{"formula": "crystalline PtTa/HfO₂ stack", "xc": "r2SCAN", "remark": "a learned potential made the glass; this method failed its lab check", "effective work function of the metal on the dielectric [eV]": 4.242}
{"formula": "Fm-3m PbSe(110) on P3221 SiO2(01-11)", "xc": "r2SCAN+rVV10", "W_sep [J/m^2]": 0.26, "minimum interfacial distance [Å]": 2.13, "interface dipole [eV]": -0.93}
{"formula": "trigonal Cs₂PtC₂(101̄0) on top of orthorhombic GeS(001)", "xc": "r2SCAN+rVV10 with HSE06 band edges", "barrier height for holes going from Cs₂PtC₂ to GeS [eV]": 0.63, "barrier height for electrons going from GeS to Cs₂PtC₂ [eV]": 0.46}
{"formula": "tetragonal Mo₂B(101) on a hexagonal NbB₂(101̄1) substrate", "xc": "r2SCAN+rVV10", "W_sep [J/m^2]": 4.34, "minimum interfacial distance [Å]": 2.17, "work function difference (Mo₂B minus NbB₂) [eV]": -0.33}
{"formula": "Fm-3m ZrO2(110), distorted by relaxation, on Pm-3m NiAl(110)", "xc": "r2SCAN+rVV10", "remark": "it rests on a soft mode; this method missed its lab check", "static dielectric constant ε⊥ of the film perpendicular to its plane": 31.2}
{"formula": "Sc3Si on amorphous Al2O3", "xc": "r2SCAN", "remark": "a learned potential made the glass; this method failed a lab check: effective work function on HfO₂", "effective work function of the metal on the dielectric [eV]": 3.445}
{"formula": "trigonal GaPO₄(0001) on a rhombohedral AlF₃(0001) substrate", "xc": "r2SCAN+rVV10", "W_sep [J/m^2]": 2.60, "minimum interfacial distance [Å]": 1.76, "interface dipole [eV]": -0.25}
{"formula": "largely disordered PdZr/Al₂O₃ stack, interfacial oxygen 7 nm⁻²", "xc": "r2SCAN", "remark": "a learned potential made the glass", "work function of the separated electrode [eV]": 4.377}
{"formula": "tetragonal InGaP₂(112) [zincblende (110)] on top of tetragonal ZnGeAs₂(110), lattice match 2", "xc": "HSE06", "remark": "not checked against measurements", "barrier height for holes going from InGaP₂ to ZnGeAs₂ [eV]": -0.44, "barrier height for electrons going from ZnGeAs₂ to InGaP₂ [eV]": 0.31}
{"formula": "SrVO₃/β-Ga₂O₃(100) metal-semiconductor junction", "xc": "r2SCAN", "interface energy [J/m^2]": 0.34}
{"formula": "cubic Cu(100) on an orthorhombic PdSe₂(001) substrate", "xc": "r2SCAN+rVV10", "minimum interfacial distance [Å]": 2.41, "interface dipole [eV]": -0.19}
{"formula": "cubic Li₂AgSb(110) on an orthorhombic GeSe(100) substrate", "xc": "r2SCAN+rVV10", "W_sep [J/m^2]": 0.59, "minimum interfacial distance [Å]": 2.53, "interface dipole [eV]": 0.17}
{"formula": "cubic RbHgF₃(100) on top of cubic Cs₂ZrCl₆(100)", "xc": "r2SCAN+rVV10 with HSE06 band edges", "barrier height for holes going from RbHgF₃ to Cs₂ZrCl₆ [eV]": 1.01, "barrier height for electrons going from Cs₂ZrCl₆ to RbHgF₃ [eV]": -1.69}
{"formula": "orthorhombic BiTaO₄(010) on top of monoclinic BiO₂(100)", "xc": "r2SCAN+rVV10 with HSE06 band edges", "barrier height for holes going from BiTaO₄ to BiO₂ [eV]": 0.14, "barrier height for electrons going from BiO₂ to BiTaO₄ [eV]": 2.05}
{"formula": "β-Al₀.₂₅In₀.₂₅Ga₁.₅O₃–β-AlGa₀.₅In₀.₅O₃ heterointerface, strained to β-Ga₂O₃ (2̄01)", "xc": "a dielectric-dependent hybrid+SOC", "remark": "this method failed a lab check: barrier for holes", "barrier height for holes going from β-Al0.25In0.25Ga1.5O3 to β-AlGa0.5In0.5O3 [eV]": -0.111}
{"formula": "cubic Y₂O₃(110) on a rhombohedral InSe(0001) substrate", "xc": "r2SCAN+rVV10", "W_sep [J/m^2]": 0.37, "minimum interfacial distance [Å]": 2.83, "interface dipole [eV]": -0.37}